DFT results

1. rhombohedral In₃Ga₂P₂Sb₃ (112̄0) surface (#160), 6.5 Å thick layer: PBEsol ionization energy 4.88 eV
2. tetragonal TbAgTe₂ (100) surface (#113), 3.5 Å thick layer: HISS (remark: not the ground state) ionization energy 5.64 eV
3. orthorhombic RbAu₂PSe₄ (010) surface (#23), 12.0 Å thick layer: HISS ionization energy 6.15 eV
4. orthorhombic KNaPdS₂ (010) surface (#36), 5.5 Å thick layer: PBEsol ionization energy 2.93 eV
5. Bi2Si2O7 (C2/m), (110) surface, 5.6 Å film: PBEsol ionization energy 6.31 eV
6. cubic RhPSe (110) surface (#198), 8.2 Å thick layer: WC ionization energy 4.67 eV
7. PbSn4S5 (I4), (100) surface, 18.3 Å film: MS1 ionization energy 4.55 eV
8. orthorhombic Al₂BAs₃ (010) surface (#44), 11.4 Å thick layer: LDA ionization energy 4.78 eV
9. trigonal ordered AlAs₀.₂₅Sb₀.₇₅ (112̄0) surface (#156), 10.6 Å thick layer: HSEsol ionization energy 5.43 eV
10. Pb6Se5Te (P-3m1), (10-10) surface, 7.5 Å film: HSE06 ionization energy 5.39 eV
11. InTe, two-dimensional crystal: r2SCAN ionization energy 5.62 eV
12. orthorhombic GeS₂ (010) surface (#43), 20.7 Å thick layer: r2SCAN ionization energy 6.50 eV
13. ScI₃, two-dimensional crystal: AM05 ionization energy 6.08 eV
14. InSnI3 (C2/m), (110) surface, 17.2 Å film: SOGGA ionization energy 5.43 eV
15. orthorhombic BaSrMgAs₂ (100) surface (#36), 9.0 Å thick layer: HSE06 ionization energy 3.73 eV
16. monoclinic BiSbSe₂Te (#11), two-dimensional crystal, 1-layer slab: rVV10 ionization energy 5.86 eV
17. Ti2Pt3Se10 (C2/m), sheet, 1 layer: EV93 ionization energy 4.79 eV
18. rhombohedral ordered Cd₀.₈Zn₀.₂S (112̄0) surface (#160), 4.0 Å thick layer: LDA ionization energy 6.29 eV
19. In3NP2 (Cmc21), (110) surface, 3.8 Å film: vdW-DF-C09 ionization energy 5.43 eV
20. trigonal TlMnVCl₆ (112̄0) surface (#149), 12.6 Å thick layer: r2SCAN ionization energy 6.36 eV
21. Rb2LiCrBr6 (P-3m1), (10-10) surface, 18.9 Å film: MS1 ionization energy 5.94 eV
22. tetragonal InAl₂NP₂ (100) surface (#119), 5.6 Å thick layer: HISS ionization energy 5.19 eV
23. monoclinic BeHg₅Te₆ (010) surface (#8), 20.2 Å thick layer: SCAN+rVV10 ionization energy 5.00 eV
24. orthorhombic La₂STe₂ (110) surface (#36), 8.7 Å thick layer: PBEsol ionization energy 4.83 eV